Calculated properties

According to LAK on r2SCAN geometries, an In atom (neighbours O at 2.15, 2.15, 2.23, 2.24 and 2.32 Å; nearest metal Ga at 2.98 Å; 2.12 Å from the defect) with the most spin in its sphere at an O vacancy (charge +1; the missing O was bonded to 2 In and 2 Zn; nearest metals Zn at 1.7 Å, In at 2.1 Å, In at 2.2 Å, Zn at 2.9 Å and Zn at 3.4 Å) in amorphous mixed oxide of indium, gallium and zinc in the atomic proportions 5:1:3 (remark: not checked against measurements; a learned potential made the glass; the structure isn't a minimum in HSE06; it may ionize in a larger cell; the isotropic part lacks core polarization; this form is never the stable one in HSE06) has a ¹¹⁵In isotropic hyperfine coupling constant of 1370 MHz, a ¹¹⁵In hyperfine coupling tensor principal component (smallest in magnitude) of 1319 MHz, a second-strongest principal hyperfine coupling to the indium-115 nucleus of 1325 MHz and a principal ¹¹⁵In hyperfine coupling constant of greatest magnitude of 1466 MHz.
At the DFT-r2SCAN level, an In atom (neighbours O at 2.08, 2.09 and 2.10 Å; nearest metal Zn at 3.19 Å; 1.75 Å from the defect) with the most spin in its sphere at an O vacancy (charge +1; the missing O was bonded to 4 In; nearest metals In at 1.7 Å, In at 2.4 Å, In at 2.5 Å, In at 2.8 Å and Zn at 3.6 Å) in amorphous oxide of In and Zn in the atomic ratio 2:1 (remark: not checked against measurements; a learned potential made the glass; it may ionize in a larger cell; this method's Ga and In couplings were 30 to 70% too small in two measured radicals; the isotropic part lacks core polarization; this form is never the stable one in HSE06) shows a ¹¹⁵In isotropic hyperfine coupling constant of 3612 MHz, a ¹¹⁵In hyperfine coupling tensor principal component (smallest in magnitude) of 3530 MHz, a second-strongest principal hyperfine coupling to the indium-115 nucleus of 3533 MHz and a principal ¹¹⁵In hyperfine coupling constant of greatest magnitude of 3773 MHz.
According to DFT-r2SCAN, an In atom (neighbours O at 2.05, 2.08, 2.19, 2.19 and 2.20 Å; nearest metal Zn at 3.03 Å; 4.69 Å from the defect) at an O vacancy (charge +1; the missing O was bonded to 2 Ga and 1 Zn; nearest metals Ga at 1.8 Å, Zn at 2.1 Å, Ga at 2.5 Å, In at 3.4 Å and In at 3.7 Å) in low-density amorphous InGaZnO4 (5.24 g/cm³) (remark: not checked against measurements; a learned potential made the glass; this method's Ga and In couplings were 30 to 70% too small in two measured radicals; the isotropic part lacks core polarization; this form is never the stable one in HSE06) has a ¹¹⁵In isotropic hyperfine coupling constant of 39.9 MHz, a ¹¹⁵In hyperfine coupling tensor principal component (smallest in magnitude) of 38.5 MHz, a second-strongest principal hyperfine coupling to the indium-115 nucleus of 39.2 MHz and a principal ¹¹⁵In hyperfine coupling constant of greatest magnitude of 42.0 MHz.
At the HSE06 on r2SCAN geometries level, an In atom (neighbours O at 2.10, 2.16, 2.16 and 2.24 Å; nearest metal Zn at 3.01 Å; 2.1 Å from the defect) with the most spin in its sphere at an O vacancy (charge +1; the missing O was bonded to 3 In and 1 Zn; nearest metals Zn at 1.7 Å, In at 2.1 Å, In at 2.4 Å, In at 2.7 Å and In at 3.4 Å) in amorphous In-Ga-Zn oxide (In:Ga:Zn = 3:1:2) (remark: not checked against measurements; a learned potential made the glass; it may ionize in a larger cell; this method's Ga and In couplings were 30 to 70% too small in two measured radicals; the isotropic part lacks core polarization; this form is never the stable one in HSE06) shows a ¹¹⁵In isotropic hyperfine coupling constant of 3503 MHz, a ¹¹⁵In hyperfine coupling tensor principal component (smallest in magnitude) of 3427 MHz, a second-strongest principal hyperfine coupling to the indium-115 nucleus of 3435 MHz and a principal ¹¹⁵In hyperfine coupling constant of greatest magnitude of 3647 MHz.
According to LAK on r2SCAN geometries, an In atom (neighbours O at 2.05, 2.13, 2.20 and 2.20 Å; nearest metal Zn at 3.18 Å; 3.45 Å from the defect) with the most spin in its sphere at an O vacancy holding one H (charge 0; as H on metal; the missing O was bonded to 2 In and 1 Zn; nearest metals Zn at 1.8 Å, In at 2.1 Å, In at 2.3 Å, In at 3.4 Å and Zn at 3.4 Å) in amorphous mixed oxide of indium, gallium and zinc in the atomic proportions 2:1:3 (remark: not checked against measurements; a learned potential made the glass; it may ionize in a larger cell; the isotropic part lacks core polarization; this form is never the stable one in HSE06) has a ¹¹⁵In isotropic hyperfine coupling constant of 1651 MHz, a ¹¹⁵In hyperfine coupling tensor principal component (smallest in magnitude) of 1589 MHz, a second-strongest principal hyperfine coupling to the indium-115 nucleus of 1590 MHz and a principal ¹¹⁵In hyperfine coupling constant of greatest magnitude of 1774 MHz.
According to DFT-r2SCAN, an In atom (neighbours O at 2.04, 2.16, 2.31 and 2.41 Å; nearest metal Zn at 3.22 Å; 1.83 Å from the defect) with the most spin in its sphere at an O vacancy (charge +1; the missing O was bonded to 1 In and 3 Zn; nearest metals In at 1.8 Å, Zn at 1.9 Å, Zn at 2.2 Å, Zn at 2.6 Å and Zn at 3.3 Å) in amorphous oxide of In and Zn in the atomic ratio 1:1 (remark: not checked against measurements; a learned potential made the glass; it may ionize in a larger cell; this method's Ga and In couplings were 30 to 70% too small in two measured radicals; the isotropic part lacks core polarization; this form is never the stable one in HSE06) has a ¹¹⁵In isotropic hyperfine coupling constant of 3548 MHz, a ¹¹⁵In hyperfine coupling tensor principal component (smallest in magnitude) of 3474 MHz, a second-strongest principal hyperfine coupling to the indium-115 nucleus of 3479 MHz and a principal ¹¹⁵In hyperfine coupling constant of greatest magnitude of 3691 MHz.
At the DFT-r2SCAN level, an In atom (neighbours O at 2.08, 2.13, 2.14 and 2.15 Å; nearest metal Ga at 3.08 Å; 1.92 Å from the defect) at an O vacancy (charge +1; the missing O was bonded to 4 In; nearest metals In at 1.9 Å, In at 2.1 Å, In at 2.3 Å, In at 2.8 Å and Zn at 3.8 Å) in amorphous In-Ga-Zn oxide (In:Ga:Zn = 3:1:1) (remark: not checked against measurements; a learned potential made the glass; the structure isn't a minimum in HSE06; this method's Ga and In couplings were 30 to 70% too small in two measured radicals; the isotropic part lacks core polarization; this form is never the stable one in HSE06) shows a ¹¹⁵In isotropic hyperfine coupling constant of 878 MHz, a ¹¹⁵In hyperfine coupling tensor principal component (smallest in magnitude) of 839 MHz, a second-strongest principal hyperfine coupling to the indium-115 nucleus of 843 MHz and a principal ¹¹⁵In hyperfine coupling constant of greatest magnitude of 953 MHz.
According to HSE06 on r2SCAN geometries, an In atom (neighbours O at 2.05, 2.11, 2.12, 2.15 and 2.28 Å; nearest metal Ga at 3.01 Å; 2.59 Å from the defect) at an O vacancy (charge +1; the missing O was bonded to 3 In and 1 Ga; nearest metals Ga at 1.9 Å, In at 2.3 Å, In at 2.6 Å, In at 2.6 Å and Ga at 3.2 Å) in amorphous mixed oxide of indium, gallium and zinc in the atomic proportions 1:4:1 (remark: not checked against measurements; a learned potential made the glass; this method's Ga and In couplings were 30 to 70% too small in two measured radicals; the isotropic part lacks core polarization; this form is never the stable one in HSE06) has a ¹¹⁵In isotropic hyperfine coupling constant of 150 MHz, a ¹¹⁵In hyperfine coupling tensor principal component (smallest in magnitude) of 144 MHz, a second-strongest principal hyperfine coupling to the indium-115 nucleus of 147 MHz and a principal ¹¹⁵In hyperfine coupling constant of greatest magnitude of 158 MHz.